* intermetallic NbWMo (No. 107), (1 1 0)-oriented surface, t_film = 11.2 Å: PBEsol (remark: doubtful) density of states within about 0.2 eV of the Fermi energy 0.663 states/eV per atom
* Cs2GeBr6 (Fm-3m): PBEsol electron effective mass 0.36 m0
* intermetallic Sr4Ca6Pd3Ir (No. 1): r2SCAN density of states within about 0.4 eV of the Fermi energy 0.477 states/eV per atom, formation energy referenced to the C2/m phases of Sr2Ca3Ir2 and Sr2Ca3Pd2 -9.948 meV atom⁻¹
* RbCaCl3 (P4/mbm), (101) surface, 6.5 Å film: LDA valence band maximum below the vacuum level 5.82 eV
* intermetallic Sc5RhGa4 (No. 123), (1 1 0)-oriented surface, t_film = 9.3 Å: PBEsol work function φ 3.80 eV
* TiSn3S7Se (R3m), As substituting for S (site 3 of 3), 1 in 14: r2SCAN substitutional energy 1.72 eV
* intermetallic TiNbRh6In4 (No. 139): r2SCAN+rVV10 calculated band gap 0.00 eV
* CrGeMn2N (No. 140): MACE-MPA-0 (machine-learned potential) (remark: doubtful) volume 11.0 Å³/atom
* intermetallic Rh5Cu (No. 123), (1 1 0)-oriented surface, t_film = 7.6 Å: MGGAC density of states within about 0.2 eV of the Fermi energy 1.725 states/eV per atom
* BaH2O7Cl2 (C2/c), Se substituting for Cl, 1 in 4: AM05 (remark: doubtful: it includes the strain energy of another functional's geometry) substitutional energy -1.45 eV
* intermetallic MnFe2Ni3 (No. 123): r2SCAN net magnetization 1.81 Bohr magnetons per atom
* HfZr2TiSi8 (hafnium zirconium titanium silicide) (No. 38), Zr-site Ta, on 1 of 8 sublattice sites: rev-vdW-DF2 (remark: doubtful: it includes the strain energy of another functional's geometry) substitutional energy 1.34 eV
* intermetallic Zr3Ir2PdAl3 (No. 189), (10-10)-oriented surface, t_film = 18.5 Å: HISS (remark: doubtful: it includes the strain energy of another functional's geometry) surface energy σ 2.42 J m⁻²
* MnRhTe (manganese rhodium telluride) (No. 216): PBEsol compression modulus 128 GPa
* B3KS5 (No. 1), S-site As (site 2 of 5), on 1 of 20 sublattice sites: r2SCAN total magnetic moment per cell 1 Bohr magnetons, max. atomic spin moment ms 0.360 Bohr magnetons
* intermetallic Ti2MnPd9 (No. 123), neutral Mn vacancy, 48-atom supercell, referenced to the pure elements: PBEsol formation enthalpy 2.10 eV
* MgCdHg2S4 (I-42m), Tl substituting for Cd, 1 in 8: AM05 (remark: doubtful: the moment doesn't fit the electron count, so bands are partly filled on this k-mesh) total magnetic moment per cell 0.750 Bohr magnetons, max. atomic spin moment ms 0.145 Bohr magnetons
* intermetallic RuIr3 (No. 139), Ir-site Co (site 2 of 2), on 1 of 24 sublattice sites: SevenNet-l3i5 (machine-learned potential) substitutional energy 0.10 eV
* NaTaOCl4 (C2/m), sheet, 2 layers: HSE06+D3 (remark: doubtful: the cells may differ in a second way, such as a distortion that only some of them made, so their differences needn't come from the stated change) electron effective mass 0.88 m0
* intermetallic Ca6ZnGa (No. 139), neutral Ga-on-Zn antisite, 32-atom supercell, referenced to the pure elements: SOGGA (remark: doubtful: it includes the strain energy of another functional's geometry) formation enthalpy -0.48 eV
* WPd12 (Im-3), (001) surface, 3.7 Å film: HSE06 (remark: doubtful: it includes the strain energy of another functional's geometry) surface energy σ 1.64 J m⁻²
* CsVS3 (cesium vanadium sulfide) (No. 2), (1 1 0)-oriented surface, t_film = 9.9 Å: LDA (remark: doubtful: it includes the strain energy of another functional's geometry) surface energy σ 0.33 J m⁻²
* Ga7InSe6Te2 (No. 156), neutral interstitial H, 48-atom supercell, referenced to the pure elements: r2SCAN+D3(BJ) formation enthalpy 1.87 eV
* intermetallic TiTaPt2Al4 (No. 25), neutral Ta-on-Al antisite (site 2 of 4), cell size N_atoms = 32: HSE06 density of states within about 0.4 eV of the Fermi energy 0.412 states/eV per atom